DFT results

We ran transition-state theory on HSE06-D3(BJ)//r2SCAN+rVV10 on the reaction O-[C8H11O2Si]* + Hf(NMe2)4 → O-Hf(NMe2)3* + [C8H11O2Si]NMe2* (Hf(NMe2)4 = tetrakis(dimethylamido)hafnium) at a full inhibitor layer of trimethoxy(phenyl)silane (bound by SiPh(OMe)3 + H* → SiC8H11O2* + CH4O; 2.5 per nm²), less one molecule per cell, on amorphous HfO2 with 6.7 OH per nm² (1.19 nm² cell, gas at 10 Pa) (remark: not checked against measurements; an unconfirmed saddle; one patch of a glass that a learned potential made; the reference layer relaxed to a lower form; with estimated vibrations) and found that its log10 of the surface reaction rate constant relative to the adsorbed state, k in s⁻¹, T = 250 °C is -4.6.